formula & symmetry & theory & result & measured \\
\hline
MgAs$_{2}$S$_{6}$ & C2/m & PBEsol & mass density 3.148 g/cm³; average distance from each atom to its closest neighbor 2.228 Å; cell parameter a 11.79 Å; unit-cell edge length b 3.660 Å; lattice constant c 9.654 Å; angle β between the conventional lattice vectors a and c 111.8 degrees & - \\
Ti$_{2}$HfRh$_{3}$ & P4/mmm & r2SCAN & mass density 10.39 g/cm³; average distance from each atom to its closest neighbor 2.671 Å; cell parameter a 3.030 Å; lattice constant c 10.14 Å; ⟨d⟩ from the Hf site to its 12 NNs 2.950 Å & - \\
CaLuZn & I4mm & r2SCAN & mass density 5.812 g/cm³; average distance from each atom to its closest neighbor 3.023 Å; cell parameter a 3.533 Å; lattice constant c 12.84 Å; ⟨d⟩ from the Lu site to its 4 NNs 2.941 Å & - \\
hafnium disulfide & Pa$\bar{3}$ & r2SCAN+D3(BJ) & mass density 6.584 g/cm³; average distance from each atom to its closest neighbor 2.559 Å; cell parameter a 6.255 Å; shortest Hf–X distance (X any atom) 2.559 Å & HfS2 (hexagonal, P-3m1): density 6.03 g/cm³ (theoretical density) \\